First-principles data

crystal	symmetry	functional	result	lab value
CeRh2Hg	Fm-3m	DFT (PBE)	density 11.98 g/cm³; energy above competing phases 40 meV/atom; cohesive energy 4.49 eV/atom; states at Fermi level 1.04 per eV per atom	-
V4C2N	C2/c	r2SCAN meta-GGA	density 5.82 g/cm³; energy above competing phases 46 meV/atom; cohesive energy 6.34 eV/atom; states at Fermi level 0.54 per eV per atom	-
Cs2Ni3S4	Fmmm	r2SCAN meta-GGA	density 4.29 g/cm³; cohesive energy 3.91 eV/atom	-
monoclinic GeP	C2/m	r2SCAN meta-GGA	density 3.78 g/cm³; energy above competing phases -13 meV/atom; cohesive energy 3.66 eV/atom	GeP (tetragonal high-pressure phase (distorted NaCl), quenched, I4mm): density 4.9 g/cm³ (X-ray density)
K3AuCl2	I4/mmm	r2SCAN+rVV10	density 3.33 g/cm³; energy above competing phases 56 meV/atom; cohesive energy 3.09 eV/atom	-
TaWC2	P6_3/mmc	r2SCAN meta-GGA	density 14.93 g/cm³; cohesive energy 8.09 eV/atom; states at Fermi level 0.157 per eV per atom	-
ScTi2CuB5	P-3m1	r2SCAN meta-GGA	density 4.77 g/cm³; energy above competing phases 77 meV/atom; cohesive energy 6.22 eV/atom; states at Fermi level 0.29 per eV per atom	-
Ba(OH)2·3H2O	Pm	r2SCAN+rVV10	density 3.23 g/cm³; energy above competing phases 37 meV/atom; cohesive energy 3.89 eV/atom	-
Na2NiCl4	Cmmm	r2SCAN+U	density 2.51 g/cm³; energy above competing phases 17 meV/atom	-
TiTe	P63/mmc	r2SCAN meta-GGA	density 6.29 g/cm³; energy above competing phases 50 meV/atom; cohesive energy 4.24 eV/atom; states at Fermi level 0.48 per eV per atom	-
Cs4Rb3Ni2F11	I4mm	r2SCAN+U	density 4.65 g/cm³; energy above competing phases 4 meV/atom	-
Ga5As3Te3	Cm	DFT (PBE)	density 5.28 g/cm³; energy above competing phases 18 meV/atom; cohesive energy 2.98 eV/atom	-